With r2SCAN+rVV10, we obtain for triclinic C10H15CuN3O4 in P-1 an energy of formation of -0.34 eV/atom. Calculations on trigonal CuMn2O6 in P-31m with r2SCAN+U+rVV10 yield an energy of formation of -1.19 eV/atom. Calculations on monoclinic Rb3PaSn2Te6 in C2/m with r2SCAN+rVV10 yield an energy of formation of -0.94 eV/atom. With r2SCAN, we obtain for monoclinic PbPrO2Cl in P21/m an energy of formation of -2.50 eV/atom. With r2SCAN, we obtain for monoclinic MgIn2Sn6 in C2/m an energy of formation of 0.02 eV/atom. Calculations on hexagonal TbCuAl in P-62m with r2SCAN yield an energy of formation of -0.49 eV/atom. With r2SCAN, we obtain for orthorhombic Hf3Ti2Cu3 in Immm an energy of formation of -0.06 eV/atom. With r2SCAN, we obtain for monoclinic Co3Ni6Pt in P21/m an energy of formation of 0.00 eV/atom. With r2SCAN+rVV10, we obtain for monoclinic C8H7N3 in P21/c an energy of formation of 0.03 eV/atom. With r2SCAN, we obtain for monoclinic Sr3PtAu in P21/c an energy of formation of -0.74 eV/atom. Calculations on triclinic In2Ti3S6 in P-1 with r2SCAN yield an energy of formation of -1.26 eV/atom. Calculations on BaZnBe2O4 in P-62c with r2SCAN yield an energy of formation of -2.58 eV/atom. With r2SCAN, we obtain for tetragonal Pd6Pt2Al in P42/mnm an energy of formation of -0.32 eV/atom. With r2SCAN, we obtain for YPd9Bi2 in P4/mmm an energy of formation of -0.45 eV/atom. Calculations on orthorhombic YIr2GaB in Cmcm with r2SCAN yield an energy of formation of -0.78 eV/atom. Calculations on rhombohedral Ba6NiPd2Au in R3 with r2SCAN yield an energy of formation of -0.34 eV/atom.